Calculated properties

[r2SCAN ΔSCF on r2SCAN+rVV10 geometries] pristine C54 TiSi2(001), C atom (bonded to N and 3 C; one of 2 alike) of intact adsorbed SiH2(NHtBu)2, surface concentration Γ = 0.64 nm⁻² (remark: its lab check passed, but had no case like this; the thin slab distorts; the surface is metastable, as it has a lower form; at best metastable, as a reacted form is lower; the hole is probably overscreened in this small cell): E_B(C 1s) (E_F = 0, calibrated to one experimental line) = 286.89 eV
[r2SCAN ΔSCF on r2SCAN+rVV10 geometries] Mo(110), with half a layer of O in threefold hollows (2×1), C atom (in C13H17HfO; bonded to 3 C and Hf; one of 2 alike) of reacted Hf(MeCp)2Me(OMe) (split into C13H17HfO (on Mo and O) and CH3 (on Mo)), coverage 0.55 per nm² (remark: its lab check passed, but had no case like this; other products may be lower): E_B(C 1s) (E_F = 0, calibrated to one experimental line) = 284.97 eV
[HSE06 ΔSCF on r2SCAN+rVV10 geometries] hydroxylated α-Al2O3(0001), with 15.3 bridging OH per nm², C atom (in a molecule with no bond to the surface; bonded to H, 2 C and Ru; C-C 1.41 to 1.42 Å, C-Ru 2.21 Å; one of 6 alike) of intact adsorbed (benzene)(1,3-cyclohexadiene)ruthenium, coverage 0.73 per nm² (remark: its lab check passed, but had no case like this): C 1s binding energy (referenced to the vacuum level of the adsorbate-free surface, calibrated to one measured line) = 289.53 eV
[HSE06 ΔSCF on r2SCAN+rVV10 geometries] β-Si3N4(0001) with 6.0 NH2 and 6.0 NH per nm², C atom (in C5H5Ni; bonded to H, 2 C and Ni; one of 2 alike) of the adsorbed product of the step N-H* + NiCp2 → N-Ni(C5H5)* + CpH, coverage 0.67 per nm² (remark: its lab check passed, but had no case like this; the product may have lower forms): C 1s binding energy (referenced to the vacuum level of the adsorbate-free surface, calibrated to one measured line) = 287.47 eV
[r2SCAN ΔSCF on r2SCAN+rVV10 geometries] silylated SiO2 (α-cristobalite, (101) face) with 2.4 –OSi(CH₃)₃ and 2.4 residual OH per nm², C atom (in a molecule with no bond to the surface; bonded to 2 H, C and P) of intact adsorbed BuPO3H2, surface concentration Γ = 0.61 nm⁻² (remark: its lab check passed, but had no case like this; one of several forms of this termination): C 1s binding energy (referenced to the vacuum level of the adsorbate-free surface, calibrated to one measured line) = 289.96 eV
[HSE06 ΔSCF on r2SCAN+rVV10 geometries] clean (100) surface of germanium with p(2×2) ordering of buckled dimers, C atom (bonded to H, 2 C and Ru; one of 9 alike) of intact adsorbed RuCp2, surface concentration Γ = 0.78 nm⁻² (remark: its lab check passed, but had no case like this; partly dissociated, with a bond stretched by over 18%): C 1s binding energy (referenced to the vacuum level of the adsorbate-free surface, calibrated to one measured line) = 289.77 eV
[HSE06 ΔSCF on r2SCAN+rVV10 geometries] clean (111)-oriented Cu2O surface, C atom (in C4H10AlO; bonded to 3 H and C) of reacted AlMe2(OiPr) (split into C4H10AlO (on Cu and O) and CH3 (on O)), surface concentration Γ = 0.81 nm⁻² (remark: its lab check passed, but had no case like this; another termination may be more stable; the surface is metastable, as it has a lower form; includes a rearrangement of the slab; other products may be lower): C 1s binding energy (referenced to the vacuum level of the adsorbate-free surface, calibrated to one measured line) = 290.19 eV
[HSE06 ΔSCF on r2SCAN+rVV10 geometries] bixbyite-phase In2O3(111) after hydroxylation, with 3.4 OH/nm² in bridging positions, C atom (in C2F3O2; bonded to 3 F and C) of the adsorbed product of the step OH* + CF3COOH → O2CCF3* + H2O, surface concentration Γ = 0.56 nm⁻² (remark: its lab check passed, but had no case like this; the product may have lower forms): C 1s binding energy (referenced to the vacuum level of the adsorbate-free surface, calibrated to one measured line) = 297.26 eV